Simulation summary

r2SCAN molecular dynamics predicts that a lattice Al atom given an initial recoil energy in Al2O3 (corundum structure, PKA coordinated by 6 O, 190-atom supercell, T = 0 K, recoil direction about 3° from [10-10] and 37° from the direction to a bonded neighbor, impact parameter 0.6 Å with the Al atom 2.7 Å ahead) has a greatest kinetic energy of any other atom (after a recoil of 11.9 eV) of 1.8 eV, a greatest kinetic energy of any other atom (after a recoil of 17.2 eV) of 3.2 eV, a greatest kinetic energy of any other atom (after a recoil of 20.6 eV) of 4.3 eV, a greatest kinetic energy of any other atom (after a recoil of 24.8 eV) of 5.7 eV, a greatest kinetic energy of any other atom (after a recoil of 29.7 eV) of 7.6 eV and a greatest kinetic energy of any other atom (after a recoil of 35.7 eV) of 10.2 eV.
LAK on r2SCAN geometries predicts that an H atom (neighbours Ga at 1.68 Å (which has 4 O), In at 1.94 Å (5 O); nearest O at 2.56 and 2.64 Å) at an O vacancy holding one H (charge -1; as H on metal; the missing O was bonded to 2 In and 1 Ga; nearest metals Ga at 1.7 Å, In at 2.1 Å, Zn at 2.7 Å, In at 3.4 Å and Zn at 3.5 Å) in a-InGaZnO (In:Ga:Zn = 4:2:3) (remark: such values missed their lab check, which had only other elements; a learned potential made the glass; it may ionize in a larger cell; metals trap two of the electrons, and in HSE06 such forms are almost never as stable as charge +1; includes a lasting rearrangement of the glass) has a quadrupole coupling C_Q of ²H of 0.071 MHz and a field-gradient asymmetry η of 0.17.
optB88-vdW//rev-vdW-DF2 gives adsorbed NH on the Ni-terminated (100) surface of δ-Ni2Si (axis setting b < a < c) (lateral cell area: 1.05 nm²) (remark: not checked against measurements; the surface itself rearranges) a mean formation energy per adsorbate (11.5 per nm², against NH3(g) and H2(g)) of 0.34 eV and a mean formation energy per adsorbate (13.4 per nm², against NH3(g) and H2(g)) of 0.47 eV.
ωB97M-V/SMD//B3LYP-D4 predicts that the aqueous cleavage of the Si-Si bond of SiH2(OH)-SiH2PH2 (a cluster model of phosphorus-doped silicon) by HF2⁻ (3 further explicit waters, etchant at 1 mol/L, an alternative to the lowest path found, associative path) (remark: this method missed its lab check) has a Gibbs energy barrier at 25 °C (largest rise from the reactants or any minimum reached first) of 67.0 kJ/mol.
r2SCAN+rVV10 predicts that GaF3(01-12) (5-fold-coordinated site) (A = 2.01 nm² per surface cell) has a highest occupied level of the slab (relative to vacuum) of -10.25 eV and a lowest unoccupied level of the slab (relative to vacuum) of -5.76 eV.
HISS gives an O vacancy with added H near the interface of amorphous SiO2 on amorphous InGaZnO4 (0.3 Å into the amorphous SiO2 from interface 1) (remark: one site in one model; shallow levels aren't counted; the passivant doesn't stay bonded at the defect; its depth differs with its charge) a stable charge with the Fermi level at the VBM of amorphous InGaZnO4 of 3 e and a stable charge with the Fermi level at the CBM of amorphous InGaZnO4 of 1 e.
DFT-PBEsol gives Al2Ti (Cmmm) (r2SCAN structure, axes a < c < b) a mean Fermi velocity of 4.45 ×10⁵ m/s.
DFT-HSE06 gives the Cl–Sb complex (Cl_i–Sb_Si) in diamond cubic Si (spin state with total moment 1 μB for defect charge +1 and 0 μB for defect charge 0, metastable form of the defect at charge 0) (remark: one charge is never the lowest (negative U); the pair isn't bound at some charges) a transition level above valence band (+1/0) of 0.77 eV and a transition level below conduction band (+1/0) of 0.37 eV.
transition-state theory on HSE06-D3(BJ)//r2SCAN+rVV10 predicts that the reaction GeH4(g) → GeH3* + H* (dissociative adsorption) at the two atoms of one dimer (bare Si and bare Si) on clean Si(001)-2×1, with one P atom in the nearest like top site that isn't bonded to the site (2.36 nm² cell) (remark: r2SCAN+rVV10 missed its lab check on barriers) has a log10 of the rate constant of crossing the barrier in s⁻¹ (from the adsorbed state, 800 °C) of 10.8 and a log10 of the rate constant of crossing the barrier in s⁻¹ (from the adsorbed state, 1000 °C) of 11.0.
ωB97X-D3(BJ) gives the gas-phase ligand-exchange reaction SiH(CH3)3 + Zn(C2H5)2 → SiH(CH2CH3)(CH3)2 + Zn(C2H5)(CH3) a Si-C distance (new bond in the first product) of 1.88 Å, a Si-C Mayer bond order (new bond in the first product) of 1.06, a Hirshfeld charge on the Si in the first product of 0.35 e, a Zn-C distance (new bond in the second product) of 1.94 Å, a Zn-C Mayer bond order (new bond in the second product) of 1.01 and a Hirshfeld charge on the Zn in the second product of 0.48 e.
PBEsol on rescaled r2SCAN geometries gives H in an interstitial position (H_i) in hexagonal V2AlC (P63/mmc) (alternative low-energy configuration, H coordinated to 1 Al and 3 V, 1.53 Å from the closest Al site of the defect-free lattice) (remark: not checked against measurements) a relative energy (above r2SCAN's most stable site, which has H next to 3 V and 3 Al and 1 C; without zero-point energy) of 0.11 eV.
rev-vdW-DF2//r2SCAN+rVV10 gives a rearranged, otherwise clean β-Ga2O3(010) slab with HF adsorbed at an areal density of 10.2 nm⁻² (A = 1.37 nm² per surface cell) (remark: a rebuilt layer, which a real surface needn't reach) a shift of the vacuum level from the unmodified surface (against the potential deep in the slab) of -0.36 eV.